DFT results

Within r2SCAN, Ag2SiO3 (space group P212121) (+1.6% uniaxial strain along [010]) is found to have a hole mass (harmonic mean over directions) of 2.087 m_e, an energy relative to the unstrained cell of 0.309 meV/atom and a uniaxial stress, positive in tension of 0.527 GPa. Within r2SCAN, BeCdHg$_{4}$Zn$_{2}$Te$_{8}$ (space group Cm) is found to have a hole mass (harmonic mean over directions) of 0.119 m_e. Cs2HfBr5I (space group I4mm) (-1% biaxial strain in the (110) plane) was studied in r2SCAN, where its hole mass (harmonic mean over directions) equals 0.935 m_e, its energy relative to the unstrained cell equals 0.540 meV/atom and its mean in-plane stress, positive in tension equals -0.195 GPa. Within optB88-vdW, ZrTiGe$_{2}$O$_{8}$ (space group I$\bar{4}$) (+2.4% biaxial strain parallel to (001), zero out-of-plane strain) is found to have a hole mass (harmonic mean over directions) of 1.028 m_e. Within WC, Li$_{2}$HCl (space group R$\bar{3}$m) (under biaxial strain of +1% in the (0001) plane) is found to have a hole mass (harmonic mean over directions) of 0.787 m_e, an energy relative to the unstrained cell of 0.653 meV/atom and a mean in-plane stress, positive in tension of 0.822 GPa. Within PBEsol, PbZrO3 (space group Pbam) (+1% biaxial strain in the (001) plane) (remark: doubtful) is found to have a hole mass (harmonic mean over directions) of 0.663 m_e. Within r2SCAN+D3(BJ), AgC4N3 (space group Ima2) (remark: doubtful) is found to have a hole mass (harmonic mean over directions) of 2.084 m_e. ScY$_{2}$AlGaN$_{5}$ (space group Cm) was studied in PBEsol, where its hole mass (harmonic mean over directions) equals 1.911 m_e, its shear modulus (Hill average) equals 43.63 GPa, its Young's modulus (Hill average) equals 118.4 GPa, its Poisson's ratio (Hill average) equals 0.357 and its longitudinal speed of sound in a polycrystal equals 6.463 km/s.